{"formula": "non-crystalline In–Ga–Zn oxide with [In]:[Ga]:[Zn] = 4:1:1", "case": "In atom (bonded to 5 O and 1 H; to 5 O without the defect; 1.91 Å from the defect) at interstitial H (charge -1; as H on metal; nearest metals In at 1.8 Å, In at 1.9 Å, Zn at 3.1 Å, In at 3.3 Å and Ga at 3.3 Å)", "xc": "r2SCAN", "remark": "not checked against measurements; a learned potential made the glass; usually not the lowest form at this charge; without the cell's charged background, about 0.2 eV higher per unit of positive charge; with the core hole its sign may differ", "initial-state contribution to the In 1s binding energy shift from the average over In atoms in the defect-free film [eV]": -0.36, "In 1s binding energy shift in the initial-state approximation, relative to the same atom without the defect [eV]": -0.18}
{"formula": "InGaZnO4 in the amorphous phase", "case": "In atom (bonded to 5 O; 2.20 Å from the defect) at an O vacancy (charge +2; the missing O was bonded to 2 In and 2 Zn; nearest metals Zn at 2.0 Å, In at 2.2 Å, In at 2.5 Å, Zn at 2.6 Å and Ga at 3.1 Å)", "xc": "r2SCAN", "remark": "not checked against measurements; a learned potential made the glass; includes a lasting rearrangement of the glass; without the cell's charged background, about 0.2 eV higher per unit of positive charge; with the core hole its sign may differ", "initial-state contribution to the In 1s binding energy shift from the average over In atoms in the defect-free film [eV]": 0.41, "In 1s binding energy shift in the initial-state approximation, relative to the same atom without the defect [eV]": 0.44}
{"formula": "non-crystalline In–Ga–Zn oxide with [In]:[Ga]:[Zn] = 4:2:3", "case": "In atom (bonded to 5 O; 3.60 Å from the defect) at interstitial H (charge +1; as a hydroxyl; nearest metals Zn at 2.4 Å, Zn at 2.5 Å, Zn at 2.6 Å, In at 2.8 Å and In at 3.6 Å)", "xc": "r2SCAN", "remark": "not checked against measurements; a learned potential made the glass; includes a lasting rearrangement of the glass; without the cell's charged background, about 0.2 eV higher per unit of positive charge; with the core hole its sign may differ", "initial-state contribution to the In 1s binding energy shift from the average over In atoms in the defect-free film [eV]": -0.31, "In 1s binding energy shift in the initial-state approximation, relative to the same atom without the defect [eV]": 0.15}
{"formula": "non-crystalline In–Ga–Zn oxide with [In]:[Ga]:[Zn] = 5:1:6", "case": "In atom (bonded to 5 O; 3.08 Å from the defect) at interstitial H (charge -1; as a hydroxyl; nearest metals In at 2.6 Å, In at 2.7 Å, In at 2.7 Å, Zn at 2.8 Å and Ga at 2.9 Å)", "xc": "r2SCAN", "remark": "not checked against measurements; a learned potential made the glass; metals trap two of the electrons, and in HSE06 such forms are almost never as stable as charge +1; includes a lasting rearrangement of the glass; without the cell's charged background, about 0.2 eV higher per unit of positive charge; with the core hole its sign may differ", "initial-state contribution to the In 1s binding energy shift from the average over In atoms in the defect-free film [eV]": -0.16, "In 1s binding energy shift in the initial-state approximation, relative to the same atom without the defect [eV]": 0.10}